cleavage of the Si–Ge bond by aqueous HF₂⁻ in the SiH₂(GeH₃)-GeH₃ cluster model of SiGe, 4 further explicit waters, etchant at 1 mol/L, associative path; LC-ωPBE-D3(BJ)/SMD//B3LYP-D4 (remark: this method missed its lab check; no saddle was found, so a constrained structure stands in for it; in ωB97M-V/SMD it lies below a neighboring minimum, so is no barrier from that side); Gibbs energy at 25 °C of the second transition state, where the silicon–germanium bond breaks, referenced to infinitely separated reactants 93.8 kJ mol⁻¹
a-In-Zn-O (cation ratio In:Zn = 5:1), In atom (neighbours O at 2.08, 2.13, 2.17 and 2.20 Å; H at 1.86 Å; nearest metal In at 3.15 Å; 1.86 Å from the defect) at an O vacancy holding one H (charge +1; as H on metal; the missing O was bonded to 3 In; nearest metals In at 2.0 Å, In at 2.0 Å, In at 2.2 Å, Zn at 3.3 Å and In at 3.6 Å); r2SCAN meta-GGA (remark: not checked against measurements; a learned potential made the glass; without the cell's charged background, about 0.2 eV higher per unit of positive charge; with the core hole its sign may differ); initial-state chemical shift of the In 1s binding energy from its mean in the defect-free film 0.65 eV; ΔEB(In 1s, initial state) with respect to the same site in the defect-free cell 0.56 eV
layered hexagonal phase of GaN containing lithium at 8.33% and zirconium at 16.7% of the cation sites, constrained to stay flat, stress-free, one quasi-random Ga36Zr8Li4N48 cell; r2SCAN meta-GGA (remark: not checked against measurements); energy above the wurtzite phase 269.8 meV per formula unit
amorphous phase of In-Ga-Zn-O with 2:3:1 cation stoichiometry, O atom (neighbours Ga at 1.89 Å (which has 4 O), In at 2.08 Å (6 O), In at 2.12 Å (6 O); 3.74 Å from the defect) at interstitial H (charge -1; as H on metal; nearest metals Ga at 1.9 Å, Ga at 2.0 Å, In at 2.0 Å, Zn at 2.6 Å and In at 3.3 Å); r2SCAN meta-GGA (remark: such values missed their lab check; a learned potential made the glass; usually not the lowest form at this charge); ¹⁷O NMR quadrupolar coupling parameter C_Q 4.40 MHz; asymmetry parameter η of the electric field gradient tensor 0.44
amorphous InGaZnO4 (cooled at 3 K/ps), O atom (bonded to 3 In and 1 Zn; 3.38 Å from the defect) at an O vacancy (charge 0; the missing O was bonded to 1 In, 1 Ga and 1 Zn; nearest metals Zn at 1.5 Å, In at 1.6 Å, Ga at 2.6 Å, Ga at 3.3 Å and In at 3.7 Å); LAK on r2SCAN geometries (remark: such values missed their lab check; a learned potential made the glass); ¹⁷O NMR quadrupolar coupling parameter C_Q -2.07 MHz
zinc blende gallium arsenide, Ti interstitial defect (Tiᵢ), charge +1, spin 3/2, about Td symmetry, nucleus: Ga with 4 As at 2.39 to 2.53 Å and 1 Ti at 2.63 Å, 2.63 Å from the atom with the most spin, mean of 4 alike; r2SCAN on HSE06 geometries (remark: the isotropic part lacks core polarization; in a test radical the isotropic part was over 25% off the all-electron value); Fermi contact term for ⁶⁹Ga 9.74 MHz; anisotropic part (A∥ − a_iso)/2 of the ⁶⁹Ga hyperfine interaction 5.14 MHz
amorphous SiO₂ (densified), reaction Si-O + HCl → Si-Cl + H-O of one molecule with one Si-O bond, mean over 3 typical bonds; r2SCAN+rVV10 (remark: this method missed its lab check on reaction energies; the glass is a bond-switching model; at some sites the attacked bond doesn't fully break); reaction energy ΔE referenced to the isolated molecule and the bare glass, negative if favorable 1.85 eV
HZO (HfZrO₄) (space group Pc, monoclinic), pair made of substitutional N on the O site and substitutional N on the O site (N_O–N_O), polar orthorhombic phase, Hf and Zr in alternate (001) planes, charge +3, spin 1/2, on the O site with 2 Hf and 1 Zr at a mean 2.11 Å and the O site with 2 Hf and 2 Zr at a mean 2.19 Å, about C1 symmetry, nucleus: Zr with 5 O at 1.97 to 2.20 Å and 2 N at 2.26 to 2.42 Å, 2.42 Å from the atom with the most spin; DD-PBE0 on HSE06 geometries (remark: the isotropic part is numerically unsure by about 3 MHz; the isotropic part lacks core polarization); a_iso(⁹¹Zr) 18.4 MHz
reaction MoHCp(CO)3* → MoHCp(CO)2* + CO* on Mo(110) precovered with 1.7 (Cp) per nm², 1.75 nm² cell; harmonic transition-state theory on RPBE//rev-vdW-DF2 (remark: an adsorbed state may be short-lived; it may split as it lands; an earlier saddle may be higher; may be too fast, as any rise to the separated fragments isn't counted); base-10 logarithm of the forward reaction rate constant in s⁻¹ at 200 °C 11.9; base-10 logarithm of the forward reaction rate constant in s⁻¹ at 300 °C 12.1; base-10 logarithm of the forward reaction rate constant in s⁻¹ at 400 °C 12.2
dissociation of adsorbed CH₃N(CH₃)CH₂CH₂N into CH₃N(CH₂)CH₂CH₂N* and H* on Al-terminated Ni₂Al₃(101̄1); harmonic transition-state theory on optB88-vdW//rev-vdW-DF2 (remark: the same calculation in rev-vdW-DF2 missed its lab check on barriers); base-10 logarithm of the forward reaction rate constant in s⁻¹ at 200 °C -0.4; base-10 logarithm of the forward reaction rate constant in s⁻¹ at 300 °C 1.9; base-10 logarithm of the forward reaction rate constant in s⁻¹ at 400 °C 3.6; log10 of the reverse rate constant in s⁻¹ at 300 °C, per site at unit coverages -4.9
wurtzite aluminum nitride (space group P6₃mc, hexagonal), pair made of substitutional Be on the Al site and substitutional Zn on the Al site (Be_Al–Zn_Al), charge +1, spin 3/2, about Cs symmetry; PBEsol on HSE06 geometries (remark: a lower, rearranged state exists; a state with opposed spins is lower; the ground state is unsure; not a gapped ground state in this method); combined contribution of all aluminum atoms to the net spin magnetisation 0.08 electrons; combined contribution of all beryllium atoms to the net spin magnetisation 0.02 electrons; combined contribution of all nitrogen atoms to the net spin magnetisation 2.78 electrons; combined contribution of all zinc atoms to the net spin magnetisation 0.12 electrons
rutile (titanium dioxide), substitutional Ru on the Ti site (Ru_Ti), net spin 1 μB at charge +3 and 2 μB at charge +2; HISS (remark: the carrier changes its orbital on the way; depends on the cell's size; the host also self-traps holes; such barriers missed their lab check, and real ones can be far lower); Eb,p (classical, CC diagram, q = +2 before capture) 0.05 eV; Marcus barrier for valence-band hole capture by the +2 charge state 0.06 eV
adsorbed H atom on the (111) surface of Ir precovered with 1.9 CF3C(O)CHC(O)CF3 per nm², 1.61 nm² cell, hfac: hexafluoroacetylacetonate; rev-vdW-DF2 (remark: this method missed its lab check on clean surfaces); formation energy E_f with respect to gaseous H₂ -0.47 eV
molybdenum disilicide (MoSi₂) (space group I4/mmm, tetragonal), Hᵢ diffusion, at the highest saddle for diffusion within the (001) plane, H next to 2 Si and 1 Mo; r2SCAN meta-GGA; H Bader charge -0.77 e; Bader atomic volume of hydrogen 4.3 Å^3
gaseous RuF5, name: ruthenium pentafluoride; binary-encounter-Bethe (BEB) theory on G0W0 levels//ωB97X-D3(BJ) (remark: not checked against measurements); maximum total ionisation cross section by electron impact 10.3 Å²; electron kinetic energy at the ionisation cross-section peak (E_peak) 116 eV
bare Pt(111), ordered monolayer of the amine C6H7N (R-NH2 → RNH2*, R = phenyl), 4.28 molecules per nm², 2 per cell; rev-vdW-DF2 (remark: this kind of calculation missed its lab check; such tilts were far too large; not every molecule is bonded to the surface); average angle between the molecular tails and the surface normal 49 degrees
interstitial H near the interface of SiO2 on the polar faces of GaN, 4.8 Å into the GaN from interface 2, the N face, (000-1), of GaN against SiO2, bonded to 1 N at charge +1, bonded to 3 Ga at charge -1; r2SCAN meta-GGA (remark: one site in one model; the same calculation in HSE06 missed its lab check); thermodynamic charge-state transition energy (+1/-1) from the valence band top of GaN 2.22 eV
Zn replacing Si near the interface of an amorphous SiO₂ layer on amorphous InGaZnO₄, 1.0 Å into the amorphous SiO2 from interface 1, at a site bonded to 4 O, Fermi level at the VBM of amorphous InGaZnO4, against hcp Zn and Si; r2SCAN meta-GGA (remark: one site in one model; includes a wider rearrangement of the stack; not converged with the cell's size; not checked against measurements); formation energy of the defect with charge q = +2 7.30 eV; formation energy of the defect with charge q = +1 7.44 eV
the reaction Rh(CH2CHCHCH2)(Cp)* + O* → Rh(CH2CHCCH2)(Cp)* + OH* on Rh(111) precovered with 10.2 O per nm², 1.57 nm² cell; optB88-vdW//rev-vdW-DF2 (remark: the same calculation in rev-vdW-DF2 missed its lab check on clean surfaces' barriers; an adsorbate's ring lies on the surface, and has nearly left its metal; the barrier may be too high, as the path starts above the reactants' lowest state); energy barrier measured from the isolated adsorbed reactants 1.82 eV
Ru(EtCp)2 adsorbed on Al-terminated RuAl(100) precovered with 22.3 Ru per nm², 1.61 nm² cell; RPBE//rev-vdW-DF2 (remark: the same calculation in rev-vdW-DF2 missed its lab check on clean surfaces; an adsorbate's ring lies on the surface, and has nearly left its metal; it may split as it lands; the search may have missed a lower arrangement of the layer; it binds differently on the clean surface); change in E_ads with respect to the pristine surface (positive = less strongly bound) -2.32 eV
niobium disilicide (NbSi₂) (space group P6₂22, hexagonal), cadmium impurity atoms dissolved, rich limits set by the pure elements or spontaneous vacancies, ignoring other compounds; optB86b-vdW on r2SCAN geometries (remark: the same calculation in r2SCAN missed its lab check); equilibrium activation energy for diffusion by the Si vacancy mechanism, relative to its most stable site (Nb-rich limit) 2.32 eV; Si-rich equilibrium activation enthalpy of diffusion via V_Si, with its most stable site as the zero of energy 3.12 eV
a-Ga-Zn-O (cation ratio Ga:Zn = 2:1), Ga atom (bonded to 4 O; 3.61 Å from the defect) at an O vacancy holding one H (charge -1; as H on metal; the missing O was bonded to 2 Ga and 1 Zn; nearest metals Ga at 1.7 Å, Zn at 2.0 Å, Ga at 2.5 Å, Zn at 3.0 Å and Ga at 3.1 Å); HSE06 on r2SCAN geometries (remark: such values missed their lab check; a learned potential made the glass; metals trap two of the electrons; the sign means little, as η is near 1); ⁷¹Ga quadrupole coupling constant (C_Q) 11.1 MHz
wurtzite gallium nitride (space group P6₃mc, hexagonal), pair made of substitutional Be on the Ga site and a F interstitial defect (Be_Ga–Fᵢ), charge -1, spin 1/2, about Cs symmetry, nucleus: Ga with 4 N at 1.87 to 1.96 Å, 1.87 Å from the atom with the most spin; DD-PBE0 on HSE06 geometries; e²qQ/h for ⁶⁹Ga 20.7 MHz; local spin population from Voronoi analysis -0.004 electrons
m-zirconia, substitutional B on the Zr site (B_Zr); DD-RSH-CAM (remark: this method missed its lab check); E(3+/2+) - E_VBM 1.18 eV; E_CBM - E(3+/2+) 5.15 eV
Ag at the Σ13 (314̄0)[0001] symmetric tilt grain boundary in hcp Ru, substituting for Ru 3.2 Å from the boundary plane, one solute atom per 0.83 nm²; r2SCAN meta-GGA (remark: this method missed its lab check); segregation energy relative to a substitutional site in bulk Ru (negative = favorable segregation) -0.12 eV
t-phase Hf₀.₅Zr₀.₅O₂ (space group P42/nmc) with 3.12 cation% Ge and 3.12 cation% Ti, stress-free, one quasi-random Hf15Zr15GeTiO64 cell; HSE06 on r2SCAN+rVV10 geometries (remark: the same calculation in r2SCAN+rVV10 missed its lab check); energy relative to the polar orthorhombic Pca2_1 phase 17.5 meV per formula unit
gaseous RuF(CO)4, name: tetracarbonylfluororuthenium; binary-encounter-Bethe (BEB) theory on G0W0 levels//ωB97X-D3(BJ) (remark: not checked against measurements); maximum total ionisation cross section by electron impact 18.4 Å²; electron kinetic energy at the ionisation cross-section peak (E_peak) 94 eV
the gas-phase reaction MoH2Cp2 + Si(NH2)(OSiH3)3 → MoH2(NH2)Cp + Si(OSiH3)3(cyclo[CHCHCHCHCH]), second reactant: a molecular model of an amino group on oxide; surface modeled: silicon oxynitride; r2SCAN-D4//ωB97X-D3(BJ) (remark: not checked against measurements); H(products) − H(reactants) at 298 K 241.8 kJ mol⁻¹
fluorinated monoclinic HfO₂(1̄11) surface (18.3 F/nm²), surface F atom (bonded to Hf; 0.5 Å below the adsorbate-free surface's top heavy atom) beside intact adsorbed H2O, coverage 0.76 per nm²; r2SCAN ΔSCF on r2SCAN+rVV10 geometries (remark: its lab check passed, but had no case like this; the surface is metastable, as it has a lower form; a bond of the surface opens); F 1s binding energy (referenced to the vacuum level of the adsorbate-free surface, calibrated to one measured line) 691.20 eV
rhombohedral lanthanum aluminate (space group R3̄c, rhombohedral), substitutional Gd on the Al site (Gd_Al); HSE06 hybrid DFT; PL band width W(300 K) for electron capture by the +1 state 0.76 eV
amorphous phase of In-Ga-Zn-O with 4:1:1 cation stoichiometry, O atom (bonded to 3 In; 2.83 Å from the defect) at an O vacancy (charge +2; the missing O was bonded to 2 In and 1 Ga; nearest metals In at 2.5 Å, Ga at 2.6 Å, In at 2.6 Å, In at 3.2 Å and In at 3.5 Å); r2SCAN meta-GGA (remark: not checked against measurements; a learned potential made the glass; without the cell's charged background, about 0.2 eV higher per unit of positive charge; with the core hole its sign may differ); initial-state chemical shift of the O 1s binding energy from its mean in the defect-free film -0.35 eV; ΔEB(O 1s, initial state) with respect to the same site in the defect-free cell -0.10 eV
a-Ga-Zn-O (cation ratio Ga:Zn = 1:1), O atom (neighbours Ga at 1.87 Å (which has 4 O), Zn at 1.99 Å (4 O), Zn at 2.04 Å (4 O), Zn at 2.08 Å (4 O)), defect-free, quenched sample 8; r2SCAN ΔSCF (remark: not checked against measurements; a learned potential made the glass); XPS chemical shift ΔEb of the O 1s level relative to its mean in the defect-free film 0.23 eV